Simulation summary

compound  symmetry  case  functional  remark  result
gaseous TaCl4(OEt)  -  name: tetrachloro(ethoxo)tantalum  binary-encounter-Bethe (BEB) theory on Hartree-Fock orbitals with an ωB97M-V threshold  not checked against measurements; Hartree-Fock's electronic state may differ from DFT's  total EI cross section (12 eV) 0.137 Å²; total EI cross section (15 eV) 1.79 Å²; total EI cross section (20 eV) 6.83 Å²; total EI cross section (30 eV) 14.0 Å²; total EI cross section (50 eV) 20.2 Å²; total EI cross section (70 eV) 21.6 Å²
GaInO₄Zn  P2/m  zinc monovacancy (V_Zn), row-ordered Ga/Zn, charge state -2  r2SCAN meta-GGA  such values missed their lab check  initial-state O 1s BE shift vs. pristine bulk (one atom, 2.0 Å from defect center) -1.39 eV; average change in oxygen 1s binding energy from its perfect-crystal value for 3 atoms 2.1 Å from the defect center (initial-state approximation) -1.44 eV; initial-state O 1s BE shift vs. pristine bulk (one atom, 2.6 Å from defect center) -1.21 eV
Ta(NH₂)I adsorbed on the nitrogen-terminated (101̄1) face of epsilon-phase TaN  -  -  RPBE//rev-vdW-DF2  the same calculation in rev-vdW-DF2 missed its lab check  ΔE_form (ref. Ta(s), HI(g), NH₃(g), H₂(g)) -2.43 eV
TiN(001)/m-HfO₂(010)/TiN(001) stack with an interstitial F  -  at interface 1, 2.0 Å away from the last atomic plane of the electrode, 9.4×10¹³ cm⁻²  LAK  one site in one model; the defect moves or rebonds away from this site; includes another atom's leaving its site; includes a wider rearrangement of the stack; only its sign was checked against measurements  shift of the metal/oxide barrier for electrons (positive toward higher effective work function) 0.36 eV
3C-CSi  F4̄3m  carbon-site hydrogen (H_C), defects of charge +3, ignoring scattering from mobile carriers  HSE06 (partly with r²SCAN force constants) + T-matrix and Boltzmann transport  the same calculation in r2SCAN missed its lab check on dopants that give free carriers; the defect's scattering is probably a little low; from a small supercell, whose images affect the defect strongly; rough, as an atom is too loosely held to be harmonic  threshold defect concentration (10% decrease in lattice thermal conductivity κ_lat, 300 K) 1.8e+18 cm⁻³; threshold defect concentration (50% decrease in lattice thermal conductivity κ_lat, 300 K) 3.7e+19 cm⁻³
amorphous SiO₂ with 4.1 × 10¹⁴ Si-CH₃ groups/cm²  -  etch step (*O)2Si(CH3)2 + HCl(g) → (*O)SiCl(CH3)2 + *OH (HCl breaking the Si-O back bond), cleavage of the 1.65 Å bond of the Si initially coordinated by O at 1.64 and 1.65 Å and C at 1.84 and 1.85 Å, cell area 1.45 nm²  rev-vdW-DF2//r²SCAN+rVV10  r2SCAN+rVV10 missed its lab check on barriers; may include the release of crowding strain; one patch of a glass that a learned potential made; one site of one small amorphous model  intrinsic activation barrier (referenced to the adsorbed reactants) 1.28 eV; transition-state energy relative to the separated reactants 0.97 eV; back-reaction barrier 0.62 eV
HfO₂ (amorphous, 6.7 surface OH per nm²)  -  C atom (bonded to 3 H and In; one of 3 alike) of intact adsorbed InMe3, surface coverage 0.84 nm⁻²  r²SCAN+rVV10  one small patch, and a learned potential made the glass  bonded C–H distance 1.09 Å; bonded C–In distance 2.19 Å; height above the topmost non-hydrogen atom of the adsorbate-free surface -0.3 Å
an isolated pair of neutral Pd atoms  -  lowest electronic state found, spin-unrestricted  scalar-relativistic r²SCAN  -  expectation value of the total spin-squared operator S² at r = 1.4 Å 2.01; expectation value of the total spin-squared operator S² at r = 1.5 Å 0.00; expectation value of the total spin-squared operator S² at r = 1.6 Å 0.00; expectation value of the total spin-squared operator S² at r = 1.8 Å 2.01; expectation value of the total spin-squared operator S² at r = 2 Å 2.01; expectation value of the total spin-squared operator S² at r = 2.2 Å 2.00
monoclinic O₂Zr  P2₁/c  zirconium-site copper (Cu_Zr), charge -2, spin 1/2, about C1 symmetry, nucleus: Zr with 7 O at 1.99 to 2.29 Å, 3.75 Å from the atom with the most spin  PBEsol on HSE06 geometries  hardly checked against measurements for such a metal; the isotropic part lacks core polarization  b(⁹¹Zr) (axial hf coupling, A∥ = a + 2b) -1.32 MHz
clean Cu(111) surface  -  butylsilane adsorbed, in-plane cell area 0.88 nm²  r²SCAN+rVV10  -  change in the cell's dipole moment on adsorption (positive if its positive end points outward) 0.38 e Å; ΔWF upon adsorption -0.78 eV; zero-point energy (ZPE) contribution to the adsorption energy -0.08 eV; adsorption entropy ΔS_ads at 250 °C and 1 bar, harmonic approximation -188 J/(mol K)
dissociative electron attachment to gas-phase IrF₂(NH₂) forming NH₂⁻ and IrF₂  -  -  r²SCAN-D4//ωB97X-D3(BJ)  not checked against measurements  Eth (thermochemical, 0 K) 2.41 eV
Si(100)-(2×1), with one H on each dimer atom  -  reaction Si-H* + MoO2Cl2 → Si-MoO2Cl* + HCl at a full inhibitor layer of butylphosphonic acid (bound by BuPO3H2 + H* → PC4H10O3* + H2; 5.1 per nm²), less one molecule per cell,, 1.18 nm² cell  HSE06-D3(BJ)//r²SCAN+rVV10  not checked against measurements; a higher saddle may lie on the way; from a constrained structure, not a true saddle; the true top may be higher  transition-state energy relative to the separated reactants 1.94 eV; ΔE‡ (from the adsorbed state) 2.91 eV; transition-state energy difference between the inhibited and uninhibited surfaces (inhibited − uninhibited, each at its best site) 1.51 eV